* N_O close to the interface of the a-SiO<sub>2</sub>/a-InGaZnO<sub>4</sub> heterostructure, model no. 2, distance from interface 2 into the amorphous InGaZnO<sub>4</sub>: 3.5 Å: HISS (remark: one site in one model; a metastable level in HSE06; includes a wider rearrangement of the stack; an unsure charge correction; its depth differs with its charge; the same calculation in HSE06 missed its lab check) transition level above valence band of amorphous InGaZnO4 (+5/+4) 1.59 eV, transition level above valence band of amorphous InGaZnO4 (+4/+3) 1.14 eV
* O vacancy with 2 added F atoms near the amorphous HfO<sub>2</sub>/amorphous InGaZnO<sub>4</sub> interface, distance from interface 1 into the amorphous HfO<sub>2</sub>: 0.0 Å: hybrid DFT (HSE06) (remark: one site in one model; a metastable level; includes a wider rearrangement of the stack; involves a charge at which the stack's own anions bond to each other; this method missed its lab check) transition level above valence band of amorphous InGaZnO4 (+2/+1) 2.06 eV
* C_O near the a-Al<sub>2</sub>O<sub>3</sub>/a-InGaZnO<sub>4</sub> interface, distance from interface 2 into the amorphous InGaZnO<sub>4</sub>: 6.3 Å: HISS (remark: one site in one model; one charge is only metastable; the defect moves or rebonds away from this site; includes a wider rearrangement of the stack; an unsure charge correction; its depth differs with its charge; the same calculation in HSE06 missed its lab check) transition level above valence band of amorphous InGaZnO4 (+6/+4) 5.99 eV